Calculated properties

B2 NiMn, +3% uniaxial strain along [111]
functional: MEAM (force field)
lowest optical phonon at the zone centre (negative if imaginary): 282.2 cm⁻¹

Nb8AsP7 in Cmm2, at 12 GPa
functional: SevenNet-0 (machine-learned potential)
lowest optical phonon at the zone centre (negative if imaginary): 71.24 cm⁻¹

SrZn$_{2}$ in P6/mmm, no. 191
functional: SevenNet-0 (machine-learned potential)
lowest optical phonon at the zone centre (negative if imaginary): 62.76 cm⁻¹

Hg2Cu3 in C2/m
functional: HSE06
lowest optical phonon at the zone centre (negative if imaginary): 54.18 cm⁻¹

Hf$_{2}$Ti$_{2}$C in P-3m1, no. 164
functional: r2SCAN
lowest optical phonon at the zone centre (negative if imaginary): 83.31 cm⁻¹

ClLuO₄Sb₂ in P4/mmm, no. 123
functional: r2SCAN
lowest optical phonon at the zone centre (negative if imaginary): 72.84 cm⁻¹
mean electronic relative permittivity: 5.498
long-wavelength refractive index (mean over directions): 2.345

TiFe$_{4}$Pd in F-43m, no. 216
functional: r2SCAN
remark: doubtful
lowest optical phonon at the zone centre (negative if imaginary): 130.8 cm⁻¹

In6P3BiSb2 in P3m1
functional: PET-OMat-S (machine-learned potential)
lowest optical phonon at the zone centre (negative if imaginary): 20.06 cm⁻¹

full-Heusler VMn$_{2}$Si, at 7.5 GPa
functional: PET-OMat-S (machine-learned potential)
lowest optical phonon at the zone centre (negative if imaginary): 259.3 cm⁻¹

Sc$_{2}$InAlN$_{4}$ in Cmmm, no. 65
functional: LDA
lowest optical phonon at the zone centre (negative if imaginary): 139.1 cm⁻¹

Ba$_{2}$LaTaO$_{6}$ in R-3, no. 148, -1.2% biaxial strain in the (10-10) plane
functional: MACE-MPA-0 (machine-learned potential)
lowest optical phonon at the zone centre (negative if imaginary): 55.89 cm⁻¹

Zn$_{2}$Ge$_{2}$P$_{2}$SbAs in P1, no. 1, +2.4% biaxial strain in the (001) plane
functional: r2SCAN
lowest optical phonon at the zone centre (negative if imaginary): 77.36 cm⁻¹

Sr$_{2}$PtH$_{4}$ in I4/mmm, no. 139, -2% biaxial strain in the (001) plane
functional: r2SCAN
lowest optical phonon at the zone centre (negative if imaginary): 88.52 cm⁻¹

MoWGe$_{2}$Si$_{2}$ in Cmmm, no. 65
functional: PBEsol
lowest optical phonon at the zone centre (negative if imaginary): 157.8 cm⁻¹
electron-phonon coupling constant λ: 0.111
electrons' mean free path at 300 K: 27.62 nm

Sc$_{2}$SbBi in P6$_{3}$/mmc, no. 194, at 1 GPa
functional: r2SCAN
lowest optical phonon at the zone centre (negative if imaginary): 59.01 cm⁻¹

3R-MoSe$_{2}$, -2% uniaxial strain along [11-20]
functional: LDA
lowest optical phonon at the zone centre (negative if imaginary): 168.7 cm⁻¹

antifluorite Mg$_{2}$Si
functional: HSE06
lowest optical phonon at the zone centre (negative if imaginary): 263.8 cm⁻¹

In$_{2}$Al$_{5}$As$_{4}$Bi$_{3}$ in R3m, no. 160, on the lattice of In2Al5As4Sb3
functional: r2SCAN
lowest optical phonon at the zone centre (negative if imaginary): 13.91 cm⁻¹

Ta6C5 in C2/m
functional: r2SCAN
lowest optical phonon at the zone centre (negative if imaginary): 113.4 cm⁻¹

rhombohedral BaTiO3 in R3m
functional: PBEsol
lowest optical phonon at the zone centre (negative if imaginary): 164.1 cm⁻¹
mean electronic relative permittivity: 6.006
long-wavelength refractive index (mean over directions): 2.451
birefringence (extraordinary less ordinary index): -0.091
lab value: BaTiO3 (P4mm): electronic permittivity 5.4, refractive index 2.365 (at 546 nm); BaTiO3 (tetragonal, P4mm): size of the birefringence 0.055 (single crystal, at 589 nm, 298 K, optically negative, nc < na)

ScNbRh$_{4}$ in F-43m, no. 216
functional: optPBE-vdW
lowest optical phonon at the zone centre (negative if imaginary): -109.7 cm⁻¹

NiAs-type TiS, +1.5% shear strain between [11-20] and [1-100]
functional: PET-OMat-S (machine-learned potential)
lowest optical phonon at the zone centre (negative if imaginary): 225.1 cm⁻¹

Si4S7O in P1
functional: MACE-MPA-0 (machine-learned potential)
lowest optical phonon at the zone centre (negative if imaginary): 38.61 cm⁻¹

CsScS$_{2}$ in P6$_{3}$/mmc, no. 194
functional: LDA
lowest optical phonon at the zone centre (negative if imaginary): 54.88 cm⁻¹

Ta$_{3}$V$_{2}$W in Cmmm, no. 65, on the lattice of Ta3Nb2W
functional: HSE06
lowest optical phonon at the zone centre (negative if imaginary): 91.63 cm⁻¹

B$_{2}$Al$_{4}$Sb$_{5}$As in P3m1, no. 156
functional: HSE06
lowest optical phonon at the zone centre (negative if imaginary): 38.11 cm⁻¹

Al$_{3}$GaO$_{6}$ in Pc, no. 7, -2% uniaxial strain along [010]
functional: PBEsol
lowest optical phonon at the zone centre (negative if imaginary): 166.8 cm⁻¹
mean electronic relative permittivity: 3.721
long-wavelength refractive index (mean over directions): 1.929

NiCuSb$_{2}$ in P-3m1, no. 164
functional: LDA
lowest optical phonon at the zone centre (negative if imaginary): 118.6 cm⁻¹

Ni$_{7}$PdSi$_{4}$ in I-42m, no. 121
functional: PBEsol
lowest optical phonon at the zone centre (negative if imaginary): 124.3 cm⁻¹

B20 NiSi
functional: vdW-DF2
lowest optical phonon at the zone centre (negative if imaginary): 89.47 cm⁻¹

3R-NbSe$_{2}$ in R3m, no. 160
functional: HSE06+D3(BJ)
lowest optical phonon at the zone centre (negative if imaginary): 145.7 cm⁻¹

NbTe2Br2 in P-1, +1.5% biaxial strain in the (001) plane
functional: PET-OMat-S+D3(BJ) (machine-learned potential)
lowest optical phonon at the zone centre (negative if imaginary): 61.05 cm⁻¹